crystal, symmetry, system, method, remark, surface energy [J/m²]
Ga8GeAs6Te, #216, (110) slab, r²SCAN, -, 0.6
Ca3LaNi2Co2N4, P-4, (001) surface, r²SCAN, -, 1.4
Al2CuPN4, #7, (110) slab, r²SCAN, may be polar, 2.1
Bi2Sb2TeSe5, #11, (20-1) slab, r2SCAN+rVV10, -, 0.3
Pd5CoSi3, #38, (131) slab, r²SCAN, -, 1.4
Re4MoWC4, #187, (20-21) slab, r²SCAN, -, 3.7
MoF3, Pm-3m, (100) surface, r2SCAN+U, may be polar, 1.2
Cu3P, P63cm, (11-22) surface, r2SCAN+rVV10, -, 1.2
SnNa4Te4, #114, (101) slab, r²SCAN, -, 0.2
SnSc2Sb2S8, #12, (20-1) slab, r2SCAN+rVV10, -, 0.3
CsAgI2, Cmcm, (001) surface, r²SCAN, -, 0.1
AlFe8, #148, (2-1-13) slab, r²SCAN, -, 2.4
SnZnSb2, #160, (0001) slab, r2SCAN+rVV10, -, 0.4
AlFe7, #166, (01-12) slab, r²SCAN, -, 2.4
ZnGe2(NH3)2(CH3)2S4, #24, (001) slab, r²SCAN, -, 0.2
CoYC2, #38, "(102) slab, no spin", r²SCAN, -, 1.8
Al3MnTh2, #194, (11-22) slab, r²SCAN, -, 1.4
ThSe2, #62, (100) slab, r2SCAN+rVV10, -, 0.8
PtSO4, #84, (100) slab, r²SCAN, -, 0.5
Mo3B4O15, #6, (010) slab, r²SCAN, -, 0.4
Be4As2S, #137, (101) slab, r2SCAN+rVV10, -, 0.8
half-Heusler IrTiAs, #216, (331) slab, r²SCAN, may be polar, 2.0
BeCo2, #140, (310) slab, GGA-PBEsol, -, 3.0
NaCoMn2S4, Pmn21, (100) surface, r²SCAN, -, 0.5